crystal & space group & method & result \\
\hline
EuIrTlH6 & F-43m & r2SCAN shifted to the HSE06 gap & long-wavelength limit of the optical refractive index n∞ 2.24; high-frequency dielectric constant 5.04; real part of the complex refractive index at 589 nm 2.58; optical absorption edge at 1 μm⁻¹ (direct transitions only) 2.13 eV; calculated absorption onset energy minus bandgap 0.04 eV; optical absorption edge at 10 μm⁻¹ (direct transitions only) 3.30 eV \\
ScAl2CON & R-3m & r2SCAN shifted to the HSE06 gap & long-wavelength limit of the optical refractive index n∞ 2.45; high-frequency dielectric constant 6.01; real part of the complex refractive index at 589 nm 2.65; long-wavelength birefringence 0.012; Δn at 589 nm 0.052; optical absorption edge at 1 μm⁻¹ (direct transitions only) 2.79 eV \\
Cs3Ce2AcSe6 & C2/m & r2SCAN+rVV10 shifted to the HSE06 gap & long-wavelength limit of the optical refractive index n∞ 2.04; high-frequency dielectric constant 4.15; real part of the complex refractive index at 589 nm 2.10; long-wavelength birefringence 0.065; Δn at 589 nm 0.076; constringence 24 \\
Cs2UBr2F4 & Immm & r2SCAN+U shifted to the HSE06 gap & long-wavelength limit of the optical refractive index n∞ 1.58; high-frequency dielectric constant 2.51; real part of the complex refractive index at 589 nm 1.60; long-wavelength birefringence 0.054; Δn at 589 nm 0.061; constringence 48 \\